transition-state theory on ωB97M-V//r2SCAN+rVV10 gives H2 adsorbed on a full inhibitor layer of (dimethylamino)dimethyl(octyl)silane (bound by SiMe2(nOct)(NMe2) + H* → SiC10H23* + C2H7N; 0.7 per nm²) on methyl-terminated amorphous SiO2 with residual OH (2.8 Si-CH3 and 1.4 OH per nm²), a model of SiOCH (1.45 nm² supercell, gas pressure 10 Pa) (remark: r2SCAN+rVV10 missed its lab check on layers' densities and losses; one patch of a glass that a learned potential made; the slab may have a lower form) a log10 of the equilibrium site occupancy (fraction of sites) by the intact molecule at 250 °C, neglecting reactions of -7.6.
transition-state theory on r2SCAN+rVV10 predicts that MoO2Cl2 adsorbed on a full inhibitor layer of butanethiol (bound by BuSH → C4H9S* + ½ H2; 5.7 per nm²), less one molecule per cell, on Ru(0001) surface covered by a quarter monolayer of oxygen on hcp sites in a (2×2) pattern (in-plane cell area 1.76 nm²) (remark: not checked against measurements; it binds more strongly between the inhibitors; rates may be too high at low temperature; the reference layer relaxed to a lower form; with estimated vibrations) has a kB T² d ln k_des/dT for molecular desorption at 400 °C of 0.50 eV, a log10 of the desorption prefactor of the molecularly adsorbed species in s⁻¹ at 400 °C of 16.4, a log10 of the rate constant for non-dissociative desorption in s⁻¹ at 250 °C of 11.6 and a log10 of the rate constant for non-dissociative desorption in s⁻¹ at 400 °C of 12.7.
ωB97M-V//r2SCAN+rVV10 gives the reaction Hf(NMe2)4 → HfC8H24N4(H)* (in which the surface's O-H bond parts, with what it took from the surface in brackets; Hf(NMe2)4 = tetrakis(dimethylamido)hafnium) at a full inhibitor layer of butanoic acid (bound by nPrCOOH + OH* → C4H7O2* + H2O; 5.0 per nm²), less one molecule per cell, on amorphous HfO2 with 6.7 OH/nm² (in-plane cell area 1.19 nm²) (remark: not checked against measurements; one patch of a glass that a learned potential made) an apparent barrier (transition state vs. separated reactants) of 0.07 eV and a reaction barrier from the adsorbed state of 1.07 eV.
r2SCAN+rVV10 predicts that bis(ethylcyclopentadienyl)ruthenium adsorbed on a full inhibitor layer of 3-hexyne (bound by hexyne + H* → C6H11*; 2.7 per nm²), less one molecule per cell, on amorphous WO3 with 4.1 OH/nm² (model of the native oxide on W) (in-plane cell area 1.46 nm²) (remark: one patch of a glass that a learned potential made) has a minimum distance between hydrogen atoms of the molecule and hydrogen atoms of the inhibitors of 2.24 Å, a height of the precursor's Ru relative to the undisturbed layer's topmost non-H atom of 0.4 Å and a total Bader charge of the adsorbed molecule of 0.02 e.
transition-state theory on optB88-vdW//r2SCAN+rVV10 gives H2 adsorbed on Cu2O(100) with 5.6 bridging OH per nm² (a model of copper's native oxide), carrying the product of O-H* + Ru(EtCp)(dmpd) → O-Ru(EtCp)* + Hdmpd (1.43 nm² supercell, gas pressure 10 Pa) (remark: not checked against measurements; the precursor's own reaction is doubtful) a log10 of the equilibrium site occupancy (fraction of sites) by the intact molecule at 250 °C, neglecting reactions of -7.7.
transition-state theory on r2SCAN+rVV10 predicts that the reaction Mo(CO)6 → Mo(CO)5* + CO* at a full inhibitor layer of hexafluoroacetylacetone (enol) (bound by Hhfac → C5HO2F6* + ½ H2; 2.6 per nm²), less one molecule per cell, on bare Mo(110) surface (1.54 nm² supercell, gas pressure 10 Pa) (remark: not checked against measurements; from a constrained structure, not a true saddle; the top may be a constrained point on the way into the layer; with estimated vibrations) has a log10(net TOF / s⁻¹) at 350 °C, without competing reactions of 3.1.
optB88-vdW//r2SCAN+rVV10 predicts that the reaction Ru(EtCp)* + H2 → RuH* + EtCpH on hydroxylated monoclinic ZrO2(-111), with 4.5 bridging OH per nm², carrying the product of O-H* + Ru(EtCp)(dmpd) → O-Ru(EtCp)* + Hdmpd (in-plane cell area 1.33 nm²) (remark: not checked against measurements; a barrierless path may exist; from a constrained structure, not a true saddle) has an apparent barrier (transition state vs. separated reactants) of 0.26 eV.
transition-state theory on HSE06-D3(BJ)//r2SCAN+rVV10 gives the reaction O-H* + Ru(EtCp)2 → O-Ru(EtCp)* + EtCpH (Ru(EtCp)2 = bis(ethylcyclopentadienyl)ruthenium) at a full inhibitor layer of (dimethylamino)trimethylsilane (bound by SiMe3(NMe2) + H* → SiC3H9* + C2H7N; 2.3 per nm²) on rutile SnO2(110) terminated by 4.7 terminal and 4.7 bridging OH groups per nm² (1.29 nm² supercell, gas pressure 10 Pa) (remark: not checked against measurements; from a constrained structure, not a true saddle; its electronic state is in doubt; sensitive to the slab's thickness; with estimated vibrations) an Arrhenius activation energy of the reaction from the adsorbed state at 250 °C of 6.44 eV, a log10(k/s⁻¹) from the adsorbed state at 250 °C of -47.7 and a log10 γ (γ = reaction probability per collision) at 250 °C of -61.6.
optB88-vdW//r2SCAN+rVV10 predicts that tricarbonyl(cycloheptatriene)molybdenum adsorbed on a full inhibitor layer of ethanol (bound by EtOH → C2H5O* + ½ H2; 6.7 per nm²) on bare W(110) surface (in-plane cell area 1.48 nm²) (remark: not checked against measurements) has a ΔE_ads for the molecularly adsorbed state (negative = stable) of -0.74 eV.
ωB97M-V//r2SCAN+rVV10 predicts that the reaction C10H23Si* + H2 → C10H24Si + H* at a full inhibitor layer of (dimethylamino)dimethyl(octyl)silane (bound by SiMe2(nOct)(NMe2) + H* → SiC10H23* + C2H7N; 2.7 per nm²) on amorphous Al2O3 with 7.2 OH per nm² (1.11 nm² cell) (remark: r2SCAN+rVV10 missed its lab check on layers' densities and losses; a lower path may exist; crowded by its periodic images; includes a surface proton's move; one patch of a glass that a learned potential made; other bonds change too; the slab has a lower form) has a reaction barrier from the adsorbed state of 2.57 eV.
optB88-vdW//r2SCAN+rVV10 predicts that the reaction Hf(NMe2)4 → C8H23HfN4* + H* (by C-H scission; Hf(NMe2)4 = tetrakis(dimethylamido)hafnium) at a full inhibitor layer of acetic acid (bound by AcOH → C2H3O2* + ½ H2; 7.2 per nm²) on bare Pt(111) (1.67 nm² cell) (remark: not checked against measurements; an inhibitor lifts off the surface, over an unknown barrier; an unconfirmed saddle; includes a rearrangement of the surface; the inhibitors move aside, over an unknown barrier) has an apparent barrier (transition state vs. separated reactants) of 0.06 eV, a reaction barrier from the adsorbed state of 0.79 eV and an ETS(inhibited) − ETS(uninhibited), each at its best site of 2.97 eV.
r2SCAN+rVV10 predicts that the reaction Ge-H* + Ru(dmbd)(CO)3 → Ge-Ru(CO)3(dmbd·H)* (Ru(dmbd)(CO)3 = tricarbonyl(2,3-dimethylbutadiene)ruthenium) on hydrogen-passivated Si0.5Ge0.5(100)-(2×1) surface with a single H on every dimer atom (in-plane cell area 1.22 nm²) (remark: one random arrangement of the alloy) has a r(H–C) for the bond formed, product structure of 1.13 Å and a r(Ru–Ge) for the bond formed, product structure of 2.59 Å.